Calculated properties

HSE06 gives Mg on Ga's site next to Sn on Ga's site in beta-Ga2O3 in C2/m (in its lowest form at each charge) (remark: not checked against measurements) a transition level above valence band (+1/0) of 0.51 eV, a pressure coefficient of the transition level's height above the valence band (+1/0) of -8 meV/GPa and a pressure coefficient of the transition level's depth below the conduction band (+1/0) of 54 meV/GPa.